First-principles data

## rhombohedral Fe3PtNi4 (R-3m), neutral vacant nickel site (Va_Ni) (next to 6 Fe and 6 Ni), 32-atom cell
PBEsol+DMFT results
largest lasting moment of a d shell in the paramagnet: 2.466 μB
largest instantaneous moment of a d shell: 2.723 μB

## cubic ordered Hf0.5Zr0.5V2 (F-43m), molybdenum incorporated on the hafnium sublattice (Mo_Hf), 1 in 4
PBEsol+DMFT results
largest lasting moment of a d shell in the paramagnet: 0.366 μB
largest instantaneous moment of a d shell: 1.935 μB

## Mn2CoGe (F-43m), Mg substituting for Co, 1 in 8
PBEsol+DMFT results
largest lasting moment of a d shell in the paramagnet: 3.378 μB
largest instantaneous moment of a d shell: 3.566 μB

## Ti2NbGe6 (C222)
PBEsol+DMFT results
largest lasting moment of a d shell in the paramagnet: 0.087 μB
largest instantaneous moment of a d shell: 1.729 μB
mass enhancement of the quasiparticles: 1.103

## tetragonal Cu4CrSe4 (I-42m)
PBEsol+DMFT results
remark: doubtful: the run may have ended in a false, metastable or unconverged electronic or spin state
largest lasting moment of a d shell in the paramagnet: 3.040 μB
largest instantaneous moment of a d shell: 3.447 μB

## orthorhombic VMo2TaS8 (Imm2), neutral vacant sulfur site (Va_S) (site 3 of 4), 24-atom cell
PBEsol+DMFT results
largest lasting moment of a d shell in the paramagnet: 0.770 μB
largest instantaneous moment of a d shell: 1.904 μB

## Mn2Ga2Si (P-3m1), (0001) surface, 14.9 Å film
PBEsol+DMFT results
largest lasting moment of a d shell in the paramagnet: 2.916 μB
largest instantaneous moment of a d shell: 3.209 μB

## CoNiGe, (10-10) film, about 11 Å thick (on the ordered crystal's own axes), with Pt for the outermost Co
PBEsol+DMFT results
largest lasting moment of a d shell in the paramagnet: 0.320 μB
largest instantaneous moment of a d shell: 1.417 μB
mass enhancement of the quasiparticles: 1.519